DFT results

Q: What does GGA-PBE give for B1 strontium monotelluride (0.5 GPa)?
A: The m$_h$* (harmonic average over directions) is 0.356 m_e.

Q: What does GGA-PBE give for cubic calcium difluoride (Fm-3m, cubic) (biaxially strained by -2% in the (001) plane)?
A: The m$_h$* (harmonic average over directions) is 1.944 m_e, the energy difference ΔE with respect to the unstrained lattice is 6.140 meV/atom and the mean in-plane stress (negative in compression) is -3.702 GPa.

Q: What does GGA-PBEsol give for tetragonal AgCaTeF (P4/nmm, tetragonal) (remark: doubtful)?
A: The m$_h$* (harmonic average over directions) is 0.414 m_e.

Q: What does r2SCAN meta-GGA give for Li3Sb (Fm-3m) (+3.6% shear strain between [001] and [110])?
A: The m$_h$* (harmonic average over directions) is 0.308 m_e, the energy difference ΔE with respect to the unstrained lattice is 3.786 meV/atom and the shear stress τ is 1.896 GPa.

Task: estimate the GGA-PBE result for wurtzite SiGe (P63mc) (-1.6% biaxial strain in the (0001) plane).
Answer: m$_h$* (harmonic average over directions) 0.184 m_e

Q: What does PBE+rVV10L give for 2H-stannic sulfide (P-3m1, trigonal) (-3% (0001) biaxial strain, out-of-plane dimension fixed)?
A: The m$_h$* (harmonic average over directions) is 0.534 m_e, the energy difference ΔE with respect to the unstrained lattice is 21.66 meV/atom and the mean in-plane stress (negative in compression) is -5.160 GPa.

Task: estimate the PBEsol+SOC result for HfNiGe (F-43m).
Answer: m$_h$* (harmonic average over directions) 0.548 m_e

Q: What does GGA-PBEsol give for antifluorite Rb2S (Fm-3m) (at 4 GPa) (remark: doubtful)?
A: The m$_h$* (harmonic average over directions) is 1.995 m_e.

Q: What does GGA-PBE give for tetragonal ordered Zr$_{0.5}$Ti$_{0.5}$NiSn (P-4m2, tetragonal)?
A: The m$_h$* (harmonic average over directions) is 0.774 m_e.

Q: What does GGA-PBEsol give for half-Heusler PtHfGe (+0.8% [001] uniaxial strain)?
A: The m$_h$* (harmonic average over directions) is 0.310 m_e, the Hill-averaged shear modulus G$_H$ is 65.45 GPa, the E$_{Hill}$ is 173.2 GPa, the energy difference ΔE with respect to the unstrained lattice is 0.396 meV/atom, the uniaxial normal stress (compression negative) is 1.034 GPa and the Poisson's ratio ν$_H$ in the Hill approximation is 0.323.

Measurements on unstrained InP (F-43m) find a hole mass of 0.6 m_e (300 K).
Task: estimate the SCAN result for zinc-blende InP (F-43m) (-1.5% uniaxial strain along [001]).
Answer: m$_h$* (harmonic average over directions) 0.156 m_e, energy difference ΔE with respect to the unstrained lattice 1.401 meV/atom and uniaxial normal stress (compression negative) -0.947 GPa

Task: estimate the GGA-PBEsol result for cubic dilithium oxide (Fm-3m, cubic) (5 GPa) (remark: doubtful).
Answer: m$_h$* (harmonic average over directions) 1.329 m_e